DFT results

PBE+D3(BJ) run on monoclinic ZnMgS10 [C2/m, No. 12] finished: formation energy = -0.19 eV per atom
LDA run on cubic AuPt3 [Pm-3m, No. 221] finished: formation energy = 0.07 eV per atom
PET-MAD-S 1.6 (machine-learned potential) run on rhombohedral Sc2Sb2Te3 [R-3m, No. 166] (remark: doubtful: it includes the strain energy of another functional's geometry) finished: formation energy = -0.20 eV per atom
PW91 run on trigonal Zn3SSeTe [P3m1, No. 156] finished: formation energy = -0.62 eV per atom
PBEsol run on tetragonal NbVO4 [P-4m2, No. 115] (remark: doubtful: it includes the strain energy of another functional's geometry) finished: formation energy = -2.53 eV per atom
PBE run on orthorhombic Ga2PdLu [Cmmm, No. 65] finished: formation energy = -0.67 eV per atom
PBE run on cubic ScB3N4 [P-43m, No. 215] finished: formation energy = -0.60 eV per atom
PBE+D3(BJ) run on orthorhombic SiMoN2F4 [Amm2, No. 38] finished: formation energy = -1.82 eV per atom
PBEsol run on Mn3Fe3Co2 [P-4m2] (remark: doubtful) finished: formation energy = 0.06 eV per atom
PW91 run on rhombohedral AlSc2Y2N5 [R3m, No. 160] (remark: doubtful: it includes the strain energy of another functional's geometry) finished: formation energy = -1.85 eV per atom
WC run on In2Ga2As3Sb [R3m] finished: formation energy = -0.17 eV per atom
revPBE+D3(BJ) run on tetragonal Zn2Mg5O7 [I4/mmm, No. 139] finished: formation energy = -2.28 eV per atom
PBEsol run on Re3Fe3Pd2 [Amm2] finished: formation energy = 0.08 eV per atom
PET-OMat-S (machine-learned potential) run on antifluorite Mg2Sn [Fm-3m] finished: formation energy = -0.18 eV per atom; vs observed: formation enthalpy -80.6 kJ/mol
PBE run on tetragonal SrRbBr2I [P4/mmm, No. 123] finished: formation energy = -1.94 eV per atom
PW91 run on TiVSi2 [Pmmm] finished: formation energy = -0.38 eV per atom